Computed values

crystal, symmetry, system, functional, result
Ga4PSb3, "P3m1, no. 156", -, PET-OMat-S (machine-learned potential), lowest optical-branch frequency at the BZ center (negative for an imaginary mode) 35.56 1/cm
Sn5S2Se2Te, "R3m, no. 160", (10-10) in-plane biaxial strain of +2.4%, PET-OMat-S (machine-learned potential), energy relative to the unstrained structure 4.480 meV atom⁻¹; mean in-plane normal stress in the tension-positive convention 1.021 GPa
Li4Hf2ZnIn5, "I4/mmm, no. 139", -, PET-OMAD-S (machine-learned potential), bulk modulus K 49 GPa
Zr2VZn, P4/mmm, on the lattice of Ti2VZn, HSE06 hybrid DFT, computed band gap 0.00 eV
Sc2SiO5, "Cmc2_1, no. 36", -, r2SCAN meta-GGA, static ε_r 11.5
stannite-type Cu2ZnSiTe4, -, (100) in-plane biaxial strain of +1.2%, PET-OMat-S+D3(BJ) (machine-learned potential), volume 26.3 A^3/atom
Cu2TlGaS4, "I-4, no. 82", -, r2SCAN meta-GGA, formation energy from the elements -0.52 eV atom⁻¹
Al5Bi3Se3, "Pmm2, no. 25", -, DFT (PBEsol), computed band gap 0.00 eV
SrCuPdGa2, "I-4m2, no. 119", -, DFT-LDA, computed band gap 0.00 eV
Ba2InRh3O8, "R3m, no. 160", -, DFT (PBEsol), C44 5.17 GPa; ω_max(Γ) of the simulation cell 584.5 1/cm; ν (Hill average) 0.412
MgZr3N, "Pmmm, no. 47", pressure: 4 GPa, DFT (PBEsol), lowest optical-branch frequency at the BZ center (negative for an imaginary mode) 134.2 1/cm
BaIr2Cu, "R3m, no. 160", -, r²SCAN+SOC, density of states within about 0.2 eV of the Fermi energy 1.019 states/eV per atom; average band velocity magnitude at E_F 2.427 10⁵ m/s